DFT results

Within r2SCAN, Ti₂TaSn (Cmcm) is found to have a Ti 3d contribution to N(E_F) in states per eV per Ti atom of 1.11, a Ta 5d contribution to N(E_F) in states per eV per Ta atom of 0.84, a Sn 5s contribution to N(E_F) in states per eV per Sn atom of 0.008 and a Sn 5p contribution to N(E_F) in states per eV per Sn atom of 0.15. Within r²SCAN+U+rVV10, Tl₄MnI₇ (P2₁/m) is found to have a Tl 6s contribution to N(E_F) in states per eV per Tl atom of 0.23, a Tl 6p contribution to N(E_F) in states per eV per Tl atom of 0.027, a Mn 3d contribution to N(E_F) in states per eV per Mn atom of 0.008 and an I 5p contribution to N(E_F) in states per eV per I atom of 0.29. Ni₄BP (C2/c) was studied in r2SCAN, where its Ni 3d contribution to N(E_F) in states per eV per Ni atom equals 0.54, its B 2p contribution to N(E_F) in states per eV per B atom equals 0.24 and its P 3p contribution to N(E_F) in states per eV per P atom equals 0.29. Within r2SCAN, Ba₂ZnIn₃Ga₄ (P4̄m2) is found to have a Ba 5d contribution to N(E_F) in states per eV per Ba atom of 0.32, a Zn 3d contribution to N(E_F) in states per eV per Zn atom of 0.010, an In 5s contribution to N(E_F) in states per eV per In atom of 0.034, an In 5p contribution to N(E_F) in states per eV per In atom of 0.24, a Ga 4s contribution to N(E_F) in states per eV per Ga atom of 0.057 and a Ga 4p contribution to N(E_F) in states per eV per Ga atom of 0.37. Within r²SCAN+rVV10, Y₈GeAs₃Te₄ (R3̄m) is found to have a Te 5p contribution to N(E_F) in states per eV per Te atom of 0.079. Within r²SCAN+rVV10, LaSnOTe₂ (P4/nmm) is found to have a Te 5p contribution to N(E_F) in states per eV per Te atom of 0.27. Within r2SCAN, TbNiSn (Pnma) is found to have a Tb 5d contribution to N(E_F) in states per eV per Tb atom of 0.58, a Ni 3d contribution to N(E_F) in states per eV per Ni atom of 0.55, a Sn 5s contribution to N(E_F) in states per eV per Sn atom of 0.023 and a Sn 5p contribution to N(E_F) in states per eV per Sn atom of 0.41. Ti₇As₂S₂ (Imm2) was studied in r2SCAN, where its Ti 3d contribution to N(E_F) in states per eV per Ti atom equals 0.75, its As 4s contribution to N(E_F) in states per eV per As atom equals 0.006, its As 4p contribution to N(E_F) in states per eV per As atom equals 0.066 and its S 3p contribution to N(E_F) in states per eV per S atom equals 0.034. Within r2SCAN, Ba₂YTiO₆ (Fm3̄m) is found to have a Ba 5d contribution to N(E_F) in states per eV per Ba atom of 0.047, an Y 4d contribution to N(E_F) in states per eV per Y atom of 0.021, a Ti 3d contribution to N(E_F) in states per eV per Ti atom of 0.010 and an O 2p contribution to N(E_F) in states per eV per O atom of 0.71. Ti2Ir2Sn (P4/mbm) was studied in r2SCAN, where its Ti 3d contribution to N(E_F) in states per eV per Ti atom equals 0.24, its Ir 5d contribution to N(E_F) in states per eV per Ir atom equals 0.083, its Sn 5s contribution to N(E_F) in states per eV per Sn atom equals 0.030 and its Sn 5p contribution to N(E_F) in states per eV per Sn atom equals 0.10. ScOsGe (P-62m) was studied in r2SCAN, where its Sc 3d contribution to N(E_F) in states per eV per Sc atom equals 0.22, its Os 5d contribution to N(E_F) in states per eV per Os atom equals 0.36, its Ge 4s contribution to N(E_F) in states per eV per Ge atom equals 0.011 and its Ge 4p contribution to N(E_F) in states per eV per Ge atom equals 0.11. V₆RuGa (Pm3̄) was studied in r2SCAN, where its V 3d contribution to N(E_F) in states per eV per V atom equals 0.94, its Ru 4d contribution to N(E_F) in states per eV per Ru atom equals 0.24, its Ga 4s contribution to N(E_F) in states per eV per Ga atom equals 0.020 and its Ga 4p contribution to N(E_F) in states per eV per Ga atom equals 0.089. Within r2SCAN, Hf4GeAs7 (Pm) is found to have a Hf 5d contribution to N(E_F) in states per eV per Hf atom of 0.18, a Ge 4s contribution to N(E_F) in states per eV per Ge atom of 0.038, a Ge 4p contribution to N(E_F) in states per eV per Ge atom of 0.091, an As 4s contribution to N(E_F) in states per eV per As atom of 0.018 and an As 4p contribution to N(E_F) in states per eV per As atom of 0.15. hcp iridium was studied in r2SCAN, where its Ir 5d contribution to N(E_F) in states per eV per Ir atom equals 1.07. Within r2SCAN, La₂RhIr₄Ge₃ (P4̄m2) is found to have a La 5d contribution to N(E_F) in states per eV per La atom of 0.39, a La 4f contribution to N(E_F) in states per eV per La atom of 0.058, a Rh 4d contribution to N(E_F) in states per eV per Rh atom of 1.06, an Ir 5d contribution to N(E_F) in states per eV per Ir atom of 0.33, a Ge 4s contribution to N(E_F) in states per eV per Ge atom of 0.062 and a Ge 4p contribution to N(E_F) in states per eV per Ge atom of 0.22. Within r2SCAN, Hf2TiIr2In3 (Amm2) is found to have a Hf 5d contribution to N(E_F) in states per eV per Hf atom of 0.28, a Ti 3d contribution to N(E_F) in states per eV per Ti atom of 0.52, an Ir 5d contribution to N(E_F) in states per eV per Ir atom of 0.27, an In 5s contribution to N(E_F) in states per eV per In atom of 0.026 and an In 5p contribution to N(E_F) in states per eV per In atom of 0.12. Y₈Te₄SeS₃ (R3̄m) was studied in r²SCAN+rVV10, where its Y 4d contribution to N(E_F) in states per eV per Y atom equals 0.53, its Te 5s contribution to N(E_F) in states per eV per Te atom equals 0.004, its Te 5p contribution to N(E_F) in states per eV per Te atom equals 0.060, its Se 4p contribution to N(E_F) in states per eV per Se atom equals 0.027 and its S 3p contribution to N(E_F) in states per eV per S atom equals 0.025. Ba₃TiBi₃ (Cmce) was studied in r²SCAN+rVV10, where its Ba 5d contribution to N(E_F) in states per eV per Ba atom equals 0.31, its Ti 3d contribution to N(E_F) in states per eV per Ti atom equals 1.25, its Bi 6s contribution to N(E_F) in states per eV per Bi atom equals 0.007 and its Bi 6p contribution to N(E_F) in states per eV per Bi atom equals 0.11. Within r2SCAN, K₃Ag₂F₇ (Ccce) is found to have an Ag 4d contribution to N(E_F) in states per eV per Ag atom of 0.77 and a F 2p contribution to N(E_F) in states per eV per F atom of 0.16. LaIrAuGe₂ (P4/nmm) was studied in r2SCAN, where its La 5d contribution to N(E_F) in states per eV per La atom equals 0.64, its La 4f contribution to N(E_F) in states per eV per La atom equals 0.11, its Ir 5d contribution to N(E_F) in states per eV per Ir atom equals 0.49, its Au 5d contribution to N(E_F) in states per eV per Au atom equals 0.12, its Ge 4s contribution to N(E_F) in states per eV per Ge atom equals 0.036 and its Ge 4p contribution to N(E_F) in states per eV per Ge atom equals 0.41. VPd₂Au (Cmcm) was studied in r2SCAN, where its V 3d contribution to N(E_F) in states per eV per V atom equals 1.65, its Pd 4d contribution to N(E_F) in states per eV per Pd atom equals 0.32 and its Au 5d contribution to N(E_F) in states per eV per Au atom equals 0.13. Within r2SCAN, Ca₂Pt₃InSi₄ (P4̄m2) is found to have a Ca 3d contribution to N(E_F) in states per eV per Ca atom of 0.27, a Pt 5d contribution to N(E_F) in states per eV per Pt atom of 0.23, an In 5s contribution to N(E_F) in states per eV per In atom of 0.024, an In 5p contribution to N(E_F) in states per eV per In atom of 0.16 and a Si 3p contribution to N(E_F) in states per eV per Si atom of 0.37. CrZn₆ (Fm3̄m) was studied in r2SCAN, where its Cr 3d contribution to N(E_F) in states per eV per Cr atom equals 1.00 and its Zn 3d contribution to N(E_F) in states per eV per Zn atom equals 0.008. Within r2SCAN, V4Rh2Pt3 (C2/m) is found to have a V 3d contribution to N(E_F) in states per eV per V atom of 1.10, a Rh 4d contribution to N(E_F) in states per eV per Rh atom of 0.44 and a Pt 5d contribution to N(E_F) in states per eV per Pt atom of 0.30. Zr₂MnZn (P4/mmm) was studied in r2SCAN, where its Zr 4d contribution to N(E_F) in states per eV per Zr atom equals 0.92, its Mn 3d contribution to N(E_F) in states per eV per Mn atom equals 0.61 and its Zn 3d contribution to N(E_F) in states per eV per Zn atom equals 0.016. Within r2SCAN, Ti₄Cr₂Zn₃C₃ (C2/c) is found to have a Ti 3d contribution to N(E_F) in states per eV per Ti atom of 0.55, a Cr 3d contribution to N(E_F) in states per eV per Cr atom of 0.83, a Zn 3d contribution to N(E_F) in states per eV per Zn atom of 0.012 and a C 2p contribution to N(E_F) in states per eV per C atom of 0.074. Within r2SCAN, YMg (Cmmm) is found to have an Y 4d contribution to N(E_F) in states per eV per Y atom of 0.82. Within r2SCAN, CeAgSi2 (Cmcm) is found to have a Ce 5d contribution to N(E_F) in states per eV per Ce atom of 0.33, a Ce 4f contribution to N(E_F) in states per eV per Ce atom of 0.68, an Ag 4d contribution to N(E_F) in states per eV per Ag atom of 0.052 and a Si 3p contribution to N(E_F) in states per eV per Si atom of 0.18. Within r2SCAN, ZrPd8Zn2 (C2/m) is found to have a Zr 4d contribution to N(E_F) in states per eV per Zr atom of 0.85, a Pd 4d contribution to N(E_F) in states per eV per Pd atom of 0.33 and a Zn 3d contribution to N(E_F) in states per eV per Zn atom of 0.010. Ca₂PdPt₄Si₃ (P4̄m2) was studied in r2SCAN, where its Ca 3d contribution to N(E_F) in states per eV per Ca atom equals 0.29, its Pd 4d contribution to N(E_F) in states per eV per Pd atom equals 0.41, its Pt 5d contribution to N(E_F) in states per eV per Pt atom equals 0.48 and its Si 3p contribution to N(E_F) in states per eV per Si atom equals 0.56. Within r2SCAN, Ba₂CuAg (Amm2) is found to have a Ba 5d contribution to N(E_F) in states per eV per Ba atom of 0.98, a Cu 3d contribution to N(E_F) in states per eV per Cu atom of 0.053 and an Ag 4d contribution to N(E_F) in states per eV per Ag atom of 0.031. ScMnGa₅ (P4/mmm) was studied in r2SCAN, where its Sc 3d contribution to N(E_F) in states per eV per Sc atom equals 0.44, its Mn 3d contribution to N(E_F) in states per eV per Mn atom equals 0.73, its Ga 4s contribution to N(E_F) in states per eV per Ga atom equals 0.038 and its Ga 4p contribution to N(E_F) in states per eV per Ga atom equals 0.20.